Computed values

DFT (r2SCAN) predicts that the vanadium thallium fluoride VTlF2 (space group No. 166) has a V/N of 19 Å³ per atom.

r²SCAN+SOC predicts that an In dopant on a Si site (InSi) in barium gallium silicide Ba3Ga2Si2 (space group No. 12) (1-in-10 replacement) has a density of states within about 0.4 eV of the Fermi energy of 0.431 states/eV per atom.

PET-OMAD-S (machine-learned potential) gives Ca2Ag intermetallic (space group No. 62) a bulk modulus K of 25 GPa.

HISS gives a (100)-oriented surface of CrPtNi3 intermetallic (space group No. 12) (t_film = 12.7 Å) a density of states within about 0.2 eV of the Fermi energy of 0.590 states/eV per atom.

DFT-PBEsol predicts that a (110)-oriented surface of Mn3Fe4Co2Ni intermetallic (space group No. 47) (t_film = 6.0 Å) (remark: doubtful) has a mean nearest-neighbour distance of 2.408 Å, a separation of the film's two opposite outermost atomic planes of 4.140 Å and a minimum atomic pair distance r_min of 2.381 Å.

rVV10 predicts that a neutral V-on-W antisite in W2VSnS8 (space group Imm2) (24-atom cell) has a density of states within about 0.4 eV of the Fermi energy of 0.394 states/eV per atom, a spin polarization near E_F of 17.51 %, a net spin magnetic moment per cell of 2.091 μB and a largest on-site spin moment of 0.971 μB.

DFT (r2SCAN) gives a neutral Al vacancy defect (VAl) (site 3 of 3) in Ca2YAl9 intermetallic (space group No. 166) (supercell size: 48 atoms) a density of states within about 0.4 eV of the Fermi energy of 0.401 states/eV per atom.

DD-r²SCANH gives a Lu dopant on a Ca site (LuCa) in calcium titanium fluoride CaTiF6 (space group No. 12) (1-in-4 replacement) a net spin magnetic moment per cell of 1 μB and a largest on-site spin moment of 0.473 μB.

PBEsol+DMFT gives a neutral Cu vacancy defect (VCu) in copper platinum fluoride CuPtF6 (space group No. 163) (supercell size: 48 atoms) a largest screened d-shell local moment in the paramagnetic phase of 0.947 μB and a maximum equal-time d-shell moment of 0.985 μB.

N12-SX predicts that a (001)-oriented surface of ordered PbS0.75Se0.25 (space group No. 11) (t_film = 11.9 Å) has a calculated E_g of 1.9 eV.

hybrid DFT (HSE06) predicts that 6H-Ta2SrBa3O9 has a calculated widest band gap in the vicinity of the Fermi level of 5.694 eV and a calculated E_LUMO − E_HOMO of 5.694 eV.

MACE-MPA-0 (machine-learned potential) gives the (100) surface of CeSF (space group P4/nmm) (13.6 Å film) an E_surf of 0.7 J m⁻².

optB88-vdW gives a La dopant on an Y site (LaY) in yttrium iron platinum silicide Y2FePt3Si4 (space group No. 21) (1-in-6 replacement) (remark: doubtful: it includes the strain energy of another functional's geometry) a ΔE_sub of 0.2 eV.

r²SCAN+SOC predicts that the titanium tantalum carbide Ti7TaC4 (space group No. 160) has a density of states within about 0.4 eV of the Fermi energy of 0.547 states/eV per atom.

MVS gives NbSnS3Se (space group Pm) a calculated E_g of 0.0 eV.

hybrid DFT (HSE06) gives a neutral Mg vacancy defect (VMg) in ordered Mg0.5Hg0.5Se (space group No. 122) (supercell size: 32 atoms) a calculated widest band gap in the vicinity of the Fermi level of 1.515 eV and a calculated E_LUMO − E_HOMO of 0.000 eV.

MACE-MPA-0 (machine-learned potential) gives GdZnSn2 (space group P4/nmm) a bulk modulus K of 66 GPa.

rVV10 gives Cl substituting for Se (next to 3 W) in TaWS2Se2 (space group R3m) (1 in 8) a ΔE_sub of 0.3 eV.

hybrid DFT (HSE06) predicts that double perovskite CaBa2TeO6 has a calculated E_g of 5.4 eV.

HSE12 predicts that a (11-20)-oriented surface of ordered AlAs0.5Sb0.5 (space group No. 156) (t_film = 4.2 Å) (remark: doubtful: it includes the strain energy of another functional's geometry) has an E_surf of 0.5 J m⁻².

r²SCAN+rVV10 predicts that ScZrFeSi2 (space group C2/m) has a formation energy of -0.8 eV per atom.

DFT (LDA) gives a (11-20)-oriented surface of Au3Cu intermetallic (space group No. 166) (t_film = 8.5 Å) a density of states within about 0.2 eV of the Fermi energy of 0.312 states/eV per atom.

r²SCAN+SOC gives Hf2Ru intermetallic (space group No. 123) a density of states within about 0.2 eV of the Fermi energy of 0.668 states/eV per atom.

rev-vdW-DF2 predicts that a (100)-oriented surface of Sr2Cu intermetallic (space group No. 139) (t_film = 9.5 Å) has a work function φ of 3.0 eV.